r²SCAN+U gives Ca$_5$MnO$_6$ (C2/m, no. 12) a bulk/shear modulus ratio of 1.60, a longitudinal acoustic velocity of 7.82 km s⁻¹, a transverse speed of sound of 4.56 km s⁻¹, an average speed of sound of 5.06 km s⁻¹, a Θ$_D$ of 636 K and a minimum lattice thermal conductivity of 1.7 W/(m·K). r2SCAN predicts that SrRh2(SeO3)4 (P2/m) has an effective hole mass parallel to b of 1.3 m0, an effective mass of holes in the [101] direction of 14 m0 and an effective mass of holes in the [10$\bar{1}$] direction of 19 m0. r²SCAN+U gives GaCrMoO6 (P42nm) a principal EFG component V$_{zz}$ at the Ga site of -1.10 ×10²¹ V/m², an EFG asymmetry parameter η at the Ga site of 0.54, a Ga quadrupolar coupling magnitude of 4.53 MHz, a Ga NQR frequency ν$_{NQR}$ (highest line) of 2.37 MHz, a principal EFG component V$_{zz}$ at the Cr site of 0.36 ×10²¹ V/m² and an EFG asymmetry parameter η at the Cr site of 0.02. r2SCAN predicts that NbRhTaTi (F$\bar{4}$3m, no. 216) has an ε$_2$ at 3 eV excluding the intraband (Drude) term of 17 and an ε$_2$ at 5 eV excluding the intraband (Drude) term of 13. r2SCAN gives ErGeNi (Pnma, no. 62) a B$_0$ of 120 GPa. r2SCAN predicts that Zr4Pt2O (Fd-3m) has an average Bader volume of Zr of 14.3 Å3, an average Bader volume of Pt of 27.3 Å3 and an average Bader volume of O of 11.1 Å3. r²SCAN+rVV10 gives CaIMgSb (R$\bar{3}$m, no. 166) an electron density-of-states effective mass of 1.4 m0, a 300 K effective density of conduction-band states N$_C$ of 4.2e+19 cm⁻³, an energy distance from the lowest conduction band to the next of 0.36 eV, a m$_h$* of 0.92 m0, a hole DOS effective mass of 2.1 m0 and an effective valence band density of states (300 K) of 7.5e+19 cm⁻³. r²SCAN+U shifted to the HSE06 gap predicts that AgCoCrF$_6$ (P$\bar{3}$1c, no. 163) has a n$_∞$ of 1.56, an optical dielectric constant of 2.45, a real refractive index (589 nm) of 1.58, a double refraction at long wavelengths of 0.025, a birefringence at 589 nm of 0.025 and an Abbe coefficient of 46. r2SCAN predicts that Br$_6$Cd$_2$Sr (C2/m, no. 12) has an electronic band gap at the r2SCAN level without SOC of 3.28 eV. r2SCAN predicts that Cu$_2$GaMnSe$_4$ (I$\bar{4}$, no. 82) has a Mn local moment of 4.10 μ_B and a Se local moment of -0.05 μ_B. r²SCAN+rVV10 predicts that Ba$_6$BiI$_3$S$_2$ (C2/m, no. 12) has a Ba 5d contribution to N(E$_F$) in states per eV per Ba atom of 0.69, a Bi 6s contribution to N(E$_F$) in states per eV per Bi atom of 0.001, a Bi 6p contribution to N(E$_F$) in states per eV per Bi atom of 0.062, a S 3p contribution to N(E$_F$) in states per eV per S atom of 0.023 and an I 5p contribution to N(E$_F$) in states per eV per I atom of 0.032. r2SCAN predicts that ZrRuRh2B (P4/mmm) has a B$_0$ of 242 GPa.